DFT results

Task: estimate the DFT-r2SCAN result for Ba₂RuNbO₆ (P4/mmm) (+2.4% biaxial strain parallel to (110)).
Answer: density of states within about 0.2 eV of the Fermi level 0.207 states/eV per atom